the reaction Rh(acac)* + H* → Rh* + Hacac* on Rh(100), Hacac: acetylacetone (enol), acac: acetylacetonate; harmonic transition-state theory on optB88-vdW//rev-vdW-DF2 (remark: the same calculation in rev-vdW-DF2 missed its lab check on barriers); log10 of the forward rate constant in s⁻¹ (200 °C, per site at unit coverages): 1.4; log10 of the forward rate constant in s⁻¹ (300 °C, per site at unit coverages): 3.5; log10 of the forward rate constant in s⁻¹ (400 °C, per site at unit coverages): 4.9; log10 of the backward rate constant in s⁻¹ (300 °C, per site at unit coverages): 5.7
a-InGaZnO₄ model prepared by cooling at 3 K/ps, O atom (bonded to 1 In, 1 Ga and 2 Zn; 2.80 Å from the defect) at an O vacancy with one H 2.2 Å away (charge -1; as H on metal; the missing O was bonded to 1 In, 1 Ga and 2 Zn; the metals nearest to the vacant site are Ga at 1.7 Å, Zn at 1.8 Å, Zn at 2.3 Å, In at 2.4 Å and Zn at 2.9 Å); LAK on r2SCAN geometries (remark: such values missed their lab check; a learned potential made the glass; metals trap two of the electrons, and in HSE06 such forms are almost never as stable as charge +1); quadrupole coupling C_Q of ¹⁷O: 2.10 MHz
hydroxylated m-ZrO₂(-111) slab with 4.5 bridge-bonded OH per nm² of surface, surface Zr atom (bonded to 6 O, and to C of the adsorbate; 1.6 Å below the adsorbate-free surface's top heavy atom) beside intact adsorbed hexafluorobutadiene, coverage 0.75 per nm²; r2SCAN ΔSCF on r2SCAN+rVV10 geometries (remark: its lab check passed, but had no case like this; its calibration, in a metal, may not carry over; less sure for a transition metal in a compound); core-level Zr 3d5/2 binding energy (from the vacuum level of the adsorbate-free surface, calibrated to one measured line): 185.64 eV
β-gallia, chlorine dopant on an oxygen site complexed with a nitrogen dopant on an oxygen site, charge +1, spin 1/2, on the O site with 3 Ga at a mean 1.91 Å and the O site with 3 Ga at a mean 1.87 Å, about C1 symmetry, nucleus: Ga with 4 O at 1.82 to 1.88 Å, 3.4 Å from the atom with the most spin; DD-PBE0 on HSE06 geometries; quadrupole coupling eQVzz/h of ⁶⁹Ga: 18.2 MHz; net spin on the atom (in its Voronoi cell): -0.001 electrons
reactant complex of the gas-phase oxidative addition Pt(CH3)2(cod) + HBr → PtH(CH3)2(cod)Br, singlet; cod: 1,5-cyclooctadiene; r2SCAN-D4//ωB97X-D3(BJ) (remark: not checked against measurements); enthalpy at 298 K relative to the separated reactants: -38.3 kJ/mol
the transition state of the gas-phase silylation CuI + Si2Cl6 → Cu(SiCl3) + SiCl3I, singlet path; ωB97X-D3(BJ); Si-I distance (forming bond): 2.95 Å; Si-I Mayer bond order (forming bond): 0.38
3C-gallium monophosphide, magnesium dopant on a gallium site complexed with a zinc dopant on a gallium site, charge -1, spin 1/2, about Cs symmetry, nucleus: Mg with 4 P at 2.45 to 2.52 Å, part of the defect, 2.52 Å from the atom with the most spin; hybrid DFT (HSE06) (remark: probably depends on the cell's size; the isotropic part lacks core polarization); principal ²⁵Mg hyperfine value (smallest in size): -0.53 MHz; principal ²⁵Mg hyperfine value (middle in size): 3.48 MHz; principal ²⁵Mg hyperfine value (largest in size): 3.50 MHz
reactant complex of the gas-phase abstraction SiH(N(CH3)2)3 + Cl → SiH(N(CH2)(CH3))(N(CH3)2)2 + HCl, doublet; r2SCAN-D4//ωB97X-D3(BJ) (remark: not checked against measurements); enthalpy at 298 K relative to the separated reactants: -112.2 kJ/mol
gaseous CuH, name: copper monohydride; binary-encounter-Bethe (BEB) theory on G0W0 levels//ωB97X-D3(BJ) (remark: not checked against measurements); total electron-impact ionization cross section at 10 eV: 0.0656 Å²; total electron-impact ionization cross section at 12 eV: 0.367 Å²; total electron-impact ionization cross section at 15 eV: 0.951 Å²; total electron-impact ionization cross section at 20 eV: 1.76 Å²; total electron-impact ionization cross section at 30 eV: 2.82 Å²; total electron-impact ionization cross section at 50 eV: 3.84 Å²
zirconium boride (#191), manganese diffusion by exchange with a vacancy, on Zr's site, paired with a vacancy of Zr; DFT (r2SCAN) (remark: not checked against measurements; may not be converged with the cell's size); solute-vacancy binding energy (positive if they attract): -0.15 eV
polar o-Hf₀.₅Zr₀.₅O₂ with 12.5% of the cations replaced by Ti, (001) film at +2% biaxial strain, one quasi-random Hf14Zr14Ti4O64 cell, uniform polarization reversal with oxygen crossing the cation planes, through Pbcm; r2SCAN+rVV10; mean travel of the anions relative to the cations: 0.818 Å; effective charge of an anion over its travel: -2.08 e
the reaction CCO* → CO* + C* on Al/Ru-terminated RuAl(110); optB88-vdW//rev-vdW-DF2 (remark: the same calculation in rev-vdW-DF2 missed its lab check); activation barrier from the adsorbed reactant: 0.49 eV